[r2SCAN+rVV10] Cs2NaYH6 (space group Fm-3m): dn_avg/dP = 28.37 10⁻³ per GPa, largest stress-optical coefficient = 10.2 per TPa, largest longitudinal-mode acousto-optic figure of merit = 14.64 10⁻¹⁵ s³/kg, largest Brillouin scattering figure of merit n⁷p²/ρv = 267.9 10⁻⁹ m² s/kg
[r2SCAN+rVV10] Cs2GeI4 (space group Fmm2): dn_avg/dP = 271.31 10⁻³ per GPa, largest stress-optical coefficient = 365.45 per TPa, largest longitudinal-mode acousto-optic figure of merit = 4290.3 10⁻¹⁵ s³/kg, largest Brillouin scattering figure of merit n⁷p²/ρv = 53371.5 10⁻⁹ m² s/kg
[r2SCAN+rVV10] ordered Sr0.5Ca0.5TiO3 (space group Pmc2_1): dn_avg/dP = 5.39 10⁻³ per GPa, largest stress-optical coefficient = 13.1 per TPa, largest longitudinal-mode acousto-optic figure of merit = 9.59 10⁻¹⁵ s³/kg, largest Brillouin scattering figure of merit n⁷p²/ρv = 1047.5 10⁻⁹ m² s/kg
[r2SCAN+rVV10] cubic perovskite CsCaBr3: dn_avg/dP = 20.32 10⁻³ per GPa, largest stress-optical coefficient = 2.9 per TPa, largest longitudinal-mode acousto-optic figure of merit = 8.94 10⁻¹⁵ s³/kg, largest Brillouin scattering figure of merit n⁷p²/ρv = 153.2 10⁻⁹ m² s/kg
[r2SCAN+rVV10] KAsSe2 (space group P-1): dn_avg/dP = 99.10 10⁻³ per GPa, largest longitudinal-mode acousto-optic figure of merit = 367.86 10⁻¹⁵ s³/kg
[r2SCAN+rVV10] NASICON-type AgZr2(PO4)3: dn_avg/dP = 0.93 10⁻³ per GPa, largest stress-optical coefficient = 6.1 per TPa, largest longitudinal-mode acousto-optic figure of merit = 0.39 10⁻¹⁵ s³/kg, largest Brillouin scattering figure of merit n⁷p²/ρv = 24.8 10⁻⁹ m² s/kg
[r2SCAN+rVV10] TeO2 (space group P2_12_12_1): dn_avg/dP = 31.54 10⁻³ per GPa, largest stress-optical coefficient = 26.56 per TPa, largest longitudinal-mode acousto-optic figure of merit = 95.23 10⁻¹⁵ s³/kg, largest Brillouin scattering figure of merit n⁷p²/ρv = 934 10⁻⁹ m² s/kg
[r2SCAN] Cs2PtS2 (space group Immm): dn_avg/dP = 20.84 10⁻³ per GPa, largest stress-optical coefficient = 21.94 per TPa, largest longitudinal-mode acousto-optic figure of merit = 39.76 10⁻¹⁵ s³/kg, largest Brillouin scattering figure of merit n⁷p²/ρv = 800.2 10⁻⁹ m² s/kg